Relaxed structures from a DFT study of Sb on Mo's site at the ⟨100⟩ edge dislocation in Mo (Im-3m)

They can include metastable forms and reference structures, such as a clean host or a free molecule. Learned potentials proposed many of the starting structures, and made any amorphous part.

The defect in the dipole's cell (Mo587Sb), relaxed in PBEsol with the first 382 atoms held:
588
Lattice="33.1361 0 0 0.0801 30.9729 2.2131 0 0 8.8525" pbc="T T T"
Mo 2.434 0.115 2.214
Mo 15.677 0.063 2.215
Mo 5.752 0.269 2.214
Mo 12.323 0.321 2.215
Mo 9.05 0.395 2.215
Mo 23.997 1.814 2.214
Mo 20.755 1.873 2.214
Mo 27.247 1.895 2.215
Mo 30.522 2.029 2.214
Mo 17.471 2.063 2.214
Mo 0.67 2.172 2.214
Mo 3.99 2.324 2.214
Mo 14.122 2.3 2.215
Mo 7.349 2.524 2.214
Mo 10.694 2.629 2.215
Mo 22.416 4.029 2.215
Mo 25.617 4.036 2.215
Mo 19.206 4.133 2.215
Mo 28.83 4.128 2.214
Mo 15.973 4.303 2.215
Mo 32.056 4.253 2.214
Mo 2.166 4.386 2.214
Mo 5.458 4.538 2.214
Mo 12.685 4.525 2.216
Mo 8.857 4.796 2.215
Mo 24.039 6.228 2.215
Mo 20.884 6.273 2.215
Mo 27.196 6.273 2.215
Mo 17.724 6.394 2.215
Mo 30.359 6.372 2.214
Mo 0.39 6.494 2.215
Mo 3.573 6.622 2.215
Mo 11.289 6.626 2.218
Mo 14.548 6.554 2.215
Mo 6.757 6.777 2.215
Mo 19.416 8.543 2.215
Mo 22.511 8.459 2.215
Mo 25.614 8.457 2.215
Mo 28.721 8.528 2.214
Mo 31.82 8.642 2.214
Mo 16.344 8.687 2.215
Mo 1.76 8.773 2.214
Mo 13.34 8.846 2.216
Mo 4.787 8.926 2.214
Mo 7.712 9.121 2.216
Mo 10.466 9.086 2.216
Mo 21.018 10.728 2.215
Mo 24.078 10.677 2.214
Mo 27.144 10.715 2.214
Mo 30.202 10.817 2.214
Mo 17.98 10.856 2.215
Mo 0.104 10.951 2.214
Mo 14.979 11.032 2.215
Mo 3.113 11.105 2.214
Mo 12.019 11.245 2.215
Mo 6.087 11.284 2.215
Mo 9.059 11.44 2.216
Mo 31.664 13.139 2.214
Mo 16.539 13.212 2.215
Mo 1.531 13.295 2.214
Mo 13.554 13.409 2.215
Mo 4.524 13.46 2.214
Mo 7.526 13.598 2.215
Mo 10.556 13.59 2.215
Mo 33.128 15.487 2.214
Mo 2.993 15.645 2.214
Mo 15.066 15.583 2.214
Mo 6.005 15.781 2.215
Mo 9.036 15.83 2.215
Mo 12.066 15.757 2.214
Mo 1.456 17.835 2.215
Mo 13.58 17.935 2.214
Mo 4.477 17.969 2.215
Mo 10.555 18.044 2.214
Mo 7.514 18.054 2.215
Mo 2.918 20.157 2.215
Mo 12.102 20.246 2.214
Mo 5.977 20.26 2.215
Mo 9.043 20.297 2.214
Mo 4.4 22.446 2.214
Mo 7.506 22.517 2.214
Mo 10.61 22.515 2.213
Mo 2.761 24.602 2.214
Mo 5.925 24.702 2.214
Mo 9.081 24.747 2.214
Mo 12.236 24.702 2.214
Mo 1.064 26.721 2.214
Mo 4.29 26.847 2.214
Mo 13.915 26.841 2.214
Mo 7.504 26.938 2.214
Mo 10.705 26.945 2.214
Mo 32.45 28.802 2.214
Mo 2.599 28.945 2.214
Mo 15.65 28.911 2.214
Mo 5.874 29.08 2.214
Mo 12.366 29.101 2.214
Mo 9.124 29.161 2.214
Mo 17.444 30.911 2.214
Mo 30.687 30.859 2.214
Mo 0.778 0.038 4.427
Mo 4.091 0.192 4.427
Mo 13.983 0.196 4.428
Mo 7.407 0.346 4.428
Mo 10.68 0.395 4.428
Mo 22.375 1.824 4.427
Mo 25.617 1.842 4.427
Mo 19.115 1.961 4.427
Mo 28.881 1.958 4.428
Mo 32.161 2.1 4.427
Mo 2.322 2.247 4.427
Mo 15.801 2.174 4.428
Mo 5.661 2.414 4.427
Mo 12.339 2.514 4.428
Mo 9 2.595 4.428
Mo 24.013 4.018 4.428
Mo 20.811 4.069 4.428
Mo 27.222 4.077 4.428
Mo 17.583 4.215 4.428
Mo 30.44 4.188 4.428
Mo 0.538 4.319 4.428
Mo 14.342 4.405 4.428
Mo 3.791 4.456 4.427
Mo 7.144 4.661 4.428
Mo 10.455 4.899 4.429
Mo 22.459 6.238 4.428
Mo 25.615 6.241 4.428
Mo 19.301 6.326 4.428
Mo 28.774 6.317 4.427
Mo 31.938 6.432 4.428
Mo 16.128 6.475 4.428
Mo 1.97 6.557 4.427
Mo 12.932 6.615 4.43
Mo 5.148 6.69 4.428
Mo 8.415 6.878 4.427
Mo 24.06 8.447 4.428
Mo 20.96 8.493 4.428
Mo 27.167 8.486 4.428
Mo 17.872 8.609 4.428
Mo 30.271 8.582 4.427
Mo 0.225 8.705 4.427
Mo 3.281 8.844 4.428
Mo 14.824 8.769 4.429
Mo 11.86 8.926 4.429
Mo 6.259 9.002 4.428
Mo 9.098 9.301 4.43
Mo 22.546 10.692 4.428
Mo 25.611 10.685 4.427
Mo 19.496 10.786 4.428
Mo 28.675 10.76 4.427
Mo 16.474 10.94 4.428
Mo 31.725 10.88 4.427
Mo 1.613 11.026 4.427
Mo 13.495 11.123 4.428
Mo 4.602 11.191 4.428
Mo 7.555 11.398 4.428
Mo 10.557 11.389 4.429
Mo 0.031 13.216 4.427
Mo 15.046 13.31 4.428
Mo 3.028 13.378 4.427
Mo 6.022 13.54 4.428
Mo 12.062 13.508 4.428
Mo 9.043 13.622 4.428
Mo 1.492 15.567 4.427
Mo 4.498 15.715 4.428
Mo 13.567 15.676 4.427
Mo 7.518 15.821 4.428
Mo 10.553 15.811 4.428
Mo 2.965 17.906 4.428
Mo 5.994 18.022 4.428
Mo 12.071 18.002 4.427
Mo 9.035 18.062 4.428
Mo 4.446 20.214 4.428
Mo 7.51 20.289 4.427
Mo 10.575 20.283 4.427
Mo 2.85 22.392 4.428
Mo 5.954 22.488 4.427
Mo 9.06 22.527 4.427
Mo 12.161 22.481 4.427
Mo 4.346 24.657 4.427
Mo 7.506 24.734 4.427
Mo 10.661 24.736 4.427
Mo 2.68 26.786 4.427
Mo 5.898 26.898 4.427
Mo 12.31 26.905 4.427
Mo 9.107 26.956 4.427
Mo 0.96 28.874 4.427
Mo 4.24 29.016 4.427
Mo 14.005 29.014 4.428
Mo 7.503 29.132 4.427
Mo 10.745 29.151 4.428
Mo 32.342 30.936 4.427
Mo 2.434 0.115 6.641
Mo 15.677 0.063 6.641
Mo 5.753 0.269 6.64
Mo 12.323 0.321 6.641
Mo 9.05 0.395 6.641
Mo 23.997 1.814 6.641
Mo 20.755 1.873 6.64
Mo 27.247 1.895 6.641
Mo 30.522 2.029 6.641
Mo 17.471 2.063 6.641
Mo 0.67 2.172 6.641
Mo 3.99 2.324 6.64
Mo 14.122 2.3 6.641
Mo 7.349 2.524 6.641
Mo 10.694 2.629 6.641
Mo 22.416 4.029 6.641
Mo 25.617 4.036 6.641
Mo 19.206 4.133 6.641
Mo 28.83 4.128 6.641
Mo 15.973 4.303 6.641
Mo 32.056 4.253 6.641
Mo 2.166 4.386 6.641
Mo 5.458 4.538 6.64
Mo 12.685 4.525 6.642
Mo 8.857 4.797 6.641
Mo 24.039 6.228 6.641
Mo 20.884 6.273 6.641
Mo 27.196 6.273 6.641
Mo 17.724 6.394 6.641
Mo 30.359 6.372 6.64
Mo 0.39 6.494 6.641
Mo 3.573 6.622 6.641
Mo 11.289 6.626 6.643
Mo 14.548 6.554 6.642
Mo 6.757 6.777 6.641
Mo 19.416 8.543 6.641
Mo 22.511 8.459 6.641
Mo 25.614 8.457 6.641
Mo 28.721 8.528 6.641
Mo 31.82 8.642 6.64
Mo 16.344 8.687 6.642
Mo 1.76 8.773 6.64
Mo 13.34 8.846 6.643
Mo 4.787 8.926 6.641
Mo 7.712 9.121 6.642
Mo 10.466 9.086 6.643
Mo 21.018 10.728 6.641
Mo 24.078 10.677 6.641
Mo 27.144 10.715 6.64
Mo 30.202 10.817 6.64
Mo 17.98 10.856 6.641
Mo 0.104 10.951 6.64
Mo 14.979 11.032 6.641
Mo 3.113 11.105 6.64
Mo 12.019 11.245 6.641
Mo 6.087 11.284 6.641
Mo 9.059 11.44 6.642
Mo 31.664 13.139 6.64
Mo 16.539 13.212 6.641
Mo 1.531 13.295 6.64
Mo 13.554 13.409 6.641
Mo 4.524 13.46 6.64
Mo 7.526 13.598 6.641
Mo 10.556 13.59 6.641
Mo 33.128 15.487 6.64
Mo 2.993 15.645 6.641
Mo 15.066 15.583 6.64
Mo 6.005 15.781 6.641
Mo 9.036 15.83 6.641
Mo 12.066 15.757 6.641
Mo 1.456 17.835 6.641
Mo 13.58 17.935 6.64
Mo 4.477 17.969 6.641
Mo 10.555 18.044 6.64
Mo 7.514 18.054 6.641
Mo 2.918 20.157 6.641
Mo 12.102 20.246 6.64
Mo 5.977 20.26 6.641
Mo 9.043 20.297 6.64
Mo 4.4 22.446 6.641
Mo 7.506 22.517 6.64
Mo 10.61 22.515 6.64
Mo 2.761 24.602 6.641
Mo 5.925 24.702 6.64
Mo 9.081 24.747 6.64
Mo 12.236 24.702 6.64
Mo 1.064 26.721 6.64
Mo 4.29 26.847 6.64
Mo 13.915 26.841 6.64
Mo 7.504 26.938 6.64
Mo 10.705 26.945 6.64
Mo 32.45 28.802 6.641
Mo 2.599 28.945 6.64
Mo 15.65 28.911 6.64
Mo 5.874 29.08 6.64
Mo 12.366 29.101 6.641
Mo 9.124 29.161 6.64
Mo 17.444 30.911 6.64
Mo 30.687 30.859 6.641
Mo 0.778 0.038 8.854
Mo 4.091 0.192 8.854
Mo 13.983 0.196 8.854
Mo 7.407 0.346 8.854
Mo 10.68 0.395 8.855
Mo 22.375 1.824 8.854
Mo 25.617 1.842 8.854
Mo 19.115 1.961 8.854
Mo 28.881 1.958 8.855
Mo 32.161 2.1 8.854
Mo 2.322 2.247 8.854
Mo 15.801 2.174 8.855
Mo 5.661 2.414 8.854
Mo 12.339 2.514 8.855
Mo 9 2.595 8.855
Mo 24.013 4.018 8.855
Mo 20.811 4.069 8.854
Mo 27.222 4.077 8.854
Mo 17.583 4.215 8.854
Mo 30.44 4.188 8.854
Mo 0.538 4.319 8.854
Mo 14.341 4.405 8.855
Mo 3.791 4.456 8.854
Mo 7.144 4.661 8.855
Mo 10.456 4.897 8.856
Mo 22.459 6.238 8.855
Mo 25.615 6.241 8.855
Mo 19.301 6.326 8.855
Mo 28.774 6.317 8.854
Mo 31.938 6.432 8.855
Mo 16.128 6.475 8.855
Mo 1.97 6.557 8.854
Mo 12.932 6.615 8.857
Mo 5.148 6.69 8.855
Mo 8.415 6.878 8.854
Mo 24.06 8.447 8.855
Mo 20.96 8.493 8.855
Mo 27.167 8.486 8.854
Mo 17.872 8.609 8.855
Mo 30.271 8.582 8.854
Mo 0.225 8.705 8.854
Mo 3.281 8.844 8.854
Mo 14.824 8.769 8.856
Mo 11.86 8.926 8.856
Mo 6.259 9.002 8.855
Mo 9.098 9.301 8.856
Mo 22.546 10.692 8.854
Mo 25.611 10.685 8.854
Mo 19.496 10.786 8.855
Mo 28.675 10.76 8.854
Mo 16.474 10.94 8.855
Mo 31.725 10.88 8.854
Mo 1.613 11.026 8.854
Mo 13.495 11.123 8.855
Mo 4.602 11.192 8.854
Mo 7.555 11.398 8.854
Mo 10.557 11.389 8.855
Mo 0.031 13.216 8.854
Mo 15.046 13.31 8.855
Mo 3.028 13.378 8.854
Mo 6.022 13.54 8.855
Mo 12.062 13.508 8.855
Mo 9.043 13.622 8.855
Mo 1.492 15.567 8.854
Mo 4.498 15.715 8.855
Mo 13.567 15.676 8.854
Mo 7.518 15.821 8.855
Mo 10.553 15.811 8.854
Mo 2.965 17.906 8.854
Mo 5.994 18.022 8.855
Mo 12.071 18.002 8.854
Mo 9.035 18.062 8.854
Mo 4.446 20.214 8.854
Mo 7.51 20.289 8.854
Mo 10.575 20.283 8.854
Mo 2.85 22.392 8.854
Mo 5.954 22.488 8.854
Mo 9.06 22.527 8.854
Mo 12.161 22.481 8.854
Mo 4.346 24.657 8.854
Mo 7.506 24.734 8.854
Mo 10.661 24.736 8.853
Mo 2.68 26.786 8.854
Mo 5.898 26.898 8.854
Mo 12.31 26.905 8.854
Mo 9.107 26.956 8.854
Mo 0.96 28.874 8.854
Mo 4.24 29.016 8.854
Mo 14.005 29.014 8.854
Mo 7.503 29.132 8.854
Mo 10.745 29.151 8.854
Mo 32.342 30.936 8.854
Mo 22.569 12.926 2.214
Mo 25.61 12.922 2.214
Mo 19.542 13.031 2.216
Mo 28.645 13.007 2.215
Mo 24.09 15.141 2.215
Mo 21.058 15.208 2.21
Mo 27.118 15.203 2.21
Mo 30.127 15.334 2.214
Mo 18.054 15.378 2.214
Mo 22.568 17.367 2.215
Mo 25.596 17.381 2.216
Mo 19.564 17.543 2.21
Mo 28.593 17.527 2.211
Mo 31.587 17.681 2.214
Mo 16.579 17.754 2.213
Mo 24.068 19.525 2.224
Mo 21.09 19.677 2.223
Mo 27.03 19.71 2.224
Mo 18.131 19.924 2.21
Mo 30.001 19.877 2.21
Mo 33.013 20.022 2.215
Mo 15.134 20.114 2.213
Mo 19.766 22.092 2.204
Mo 28.331 22.07 2.203
Mo 31.359 22.2 2.212
Mo 1.303 22.33 2.214
Mo 16.763 22.279 2.21
Mo 13.702 22.431 2.213
Mo 21.768 24.199 2.241
Mo 26.353 24.265 2.226
Mo 18.56 24.405 2.212
Mo 29.564 24.352 2.209
Mo 32.736 24.476 2.215
Mo 15.393 24.58 2.214
Mo 23.879 26.071 2.18
Mo 20.495 26.413 2.222
Mo 27.733 26.449 2.23
Mo 30.969 26.587 2.215
Mo 17.165 26.663 2.214
Mo 22.374 28.412 2.212
Mo 25.725 28.394 2.208
Mo 19.011 28.671 2.214
Mo 29.154 28.66 2.222
Mo 24.073 30.565 2.211
Mo 20.788 30.683 2.215
Mo 27.356 30.697 2.218
Mo 22.634 21.793 2.26
Mo 25.418 21.88 2.277
Mo 24.09 12.91 4.427
Mo 21.053 12.969 4.428
Mo 27.129 12.957 4.427
Mo 18.036 13.112 4.428
Mo 30.157 13.07 4.427
Mo 22.573 15.158 4.427
Mo 25.606 15.157 4.427
Mo 19.554 15.284 4.427
Mo 28.623 15.265 4.427
Mo 31.627 15.41 4.427
Mo 16.56 15.481 4.427
Mo 21.058 17.444 4.427
Mo 24.082 17.367 4.427
Mo 27.099 17.446 4.427
Mo 18.07 17.646 4.427
Mo 30.091 17.604 4.428
Mo 33.088 17.759 4.428
Mo 15.082 17.852 4.427
Mo 22.563 19.562 4.426
Mo 25.565 19.599 4.427
Mo 19.61 19.813 4.426
Mo 28.517 19.797 4.428
Mo 31.505 19.95 4.428
Mo 16.637 20.024 4.426
Mo 1.395 20.092 4.428
Mo 13.621 20.188 4.427
Mo 24.016 21.721 4.427
Mo 21.213 21.953 4.426
Mo 26.874 21.998 4.427
Mo 29.835 22.135 4.428
Mo 18.275 22.182 4.425
Mo 32.892 22.267 4.428
Mo 15.24 22.362 4.427
Mo 24.672 24.227 4.426
Mo 20.169 24.294 4.425
Mo 27.968 24.3 4.428
Mo 31.15 24.415 4.428
Mo 1.183 24.539 4.427
Mo 16.995 24.495 4.426
Mo 13.82 24.649 4.427
Mo 22.291 26.234 4.425
Mo 26.011 26.351 4.428
Mo 29.356 26.522 4.427
Mo 18.825 26.554 4.426
Mo 32.593 26.654 4.427
Mo 15.54 26.759 4.427
Mo 24.075 28.332 4.427
Mo 20.723 28.525 4.426
Mo 27.465 28.563 4.428
Mo 30.81 28.731 4.428
Mo 17.329 28.794 4.427
Mo 22.441 30.599 4.427
Mo 25.704 30.601 4.427
Mo 19.122 30.791 4.427
Mo 29.021 30.783 4.428
Mo 22.569 12.926 6.641
Mo 25.61 12.922 6.64
Mo 19.541 13.03 6.639
Mo 28.645 13.007 6.638
Mo 24.09 15.141 6.639
Mo 21.058 15.208 6.644
Mo 27.118 15.202 6.644
Mo 30.127 15.335 6.641
Mo 18.054 15.378 6.64
Mo 22.568 17.367 6.638
Mo 25.596 17.381 6.638
Mo 19.564 17.543 6.643
Mo 28.592 17.527 6.644
Mo 31.587 17.681 6.641
Mo 16.579 17.754 6.64
Mo 24.069 19.525 6.629
Mo 21.09 19.677 6.63
Mo 27.03 19.71 6.631
Mo 18.131 19.924 6.642
Mo 30.001 19.877 6.645
Mo 33.014 20.022 6.641
Mo 15.134 20.114 6.64
Mo 22.634 21.791 6.591
Mo 25.419 21.882 6.579
Mo 19.766 22.093 6.647
Mo 31.359 22.2 6.643
Mo 1.302 22.329 6.641
Mo 16.763 22.279 6.642
Mo 13.702 22.431 6.64
Mo 21.77 24.2 6.608
Mo 26.354 24.266 6.628
Mo 18.559 24.405 6.639
Mo 29.564 24.352 6.645
Mo 32.736 24.476 6.64
Mo 15.394 24.579 6.638
Mo 20.495 26.413 6.63
Mo 27.735 26.45 6.625
Mo 30.969 26.587 6.64
Mo 17.165 26.664 6.64
Mo 22.374 28.412 6.642
Mo 25.725 28.395 6.647
Mo 19.01 28.671 6.638
Mo 29.154 28.66 6.634
Mo 24.073 30.565 6.643
Mo 20.788 30.683 6.639
Mo 27.355 30.697 6.637
Mo 28.331 22.069 6.652
Mo 23.878 26.069 6.674
Mo 24.562 24.577 8.847
Mo 24.09 12.912 8.853
Mo 21.052 12.967 8.854
Mo 27.129 12.956 8.853
Mo 18.037 13.115 8.854
Mo 30.155 13.072 8.853
Mo 22.572 15.155 8.853
Mo 25.608 15.155 8.853
Mo 19.551 15.278 8.854
Mo 28.627 15.261 8.853
Mo 31.63 15.409 8.854
Mo 16.557 15.482 8.854
Mo 24.082 17.344 8.853
Mo 21.064 17.443 8.853
Mo 27.092 17.45 8.853
Mo 18.074 17.646 8.853
Mo 30.085 17.604 8.854
Mo 33.086 17.76 8.854
Mo 15.083 17.852 8.853
Mo 22.578 19.554 8.853
Mo 25.543 19.599 8.853
Mo 19.625 19.826 8.852
Mo 28.499 19.805 8.854
Mo 16.644 20.026 8.853
Mo 31.497 19.95 8.854
Mo 1.392 20.092 8.854
Mo 13.624 20.187 8.853
Mo 21.269 21.962 8.852
Sb 24.01 21.954 8.853
Mo 26.805 22.021 8.854
Mo 29.814 22.13 8.854
Mo 18.295 22.183 8.851
Mo 32.89 22.266 8.853
Mo 15.243 22.362 8.853
Mo 20.17 24.294 8.852
Mo 27.984 24.303 8.853
Mo 31.152 24.414 8.854
Mo 1.183 24.539 8.853
Mo 16.996 24.494 8.853
Mo 13.82 24.649 8.853
Mo 22.139 26.239 8.852
Mo 26.147 26.407 8.854
Mo 29.371 26.528 8.854
Mo 18.816 26.556 8.852
Mo 32.595 26.652 8.854
Mo 15.541 26.758 8.853
Mo 24.069 28.316 8.853
Mo 20.699 28.534 8.853
Mo 27.53 28.596 8.854
Mo 30.818 28.732 8.854
Mo 17.328 28.795 8.853
Mo 22.441 30.596 8.853
Mo 25.705 30.601 8.854
Mo 19.118 30.795 8.853
Mo 29.029 30.788 8.854
